SrFeO2Br (#12)
functional: r2SCAN+U
EFG Vzz (Br): -3.92 ×10²¹ V/m²
bromine electric field gradient (EFG) asymmetry parameter: 0.55
Br quadrupolar coupling constant CQ (absolute value): 29.3 MHz
highest-frequency Br NQR line: 15.4 MHz

Ag5Se (#65)
functional: DFT-r2SCAN
EFG Vzz (Se): 3.76 ×10²¹ V/m²
selenium electric field gradient (EFG) asymmetry parameter: 0.27

C22H4F8O2 (P-1)
functional: r2SCAN+rVV10
EFG Vzz (O): -17.6 ×10²¹ V/m²
oxygen electric field gradient (EFG) asymmetry parameter: 0.20
O quadrupolar coupling constant CQ (absolute value): 10.9 MHz
highest-frequency O NQR line: 3.25 MHz

NbRhGe (#62)
functional: DFT-r2SCAN
EFG Vzz (Ge): -1.83 ×10²¹ V/m²
germanium electric field gradient (EFG) asymmetry parameter: 0.44
Ge quadrupolar coupling constant CQ (absolute value): 8.70 MHz
highest-frequency Ge NQR line: 1.43 MHz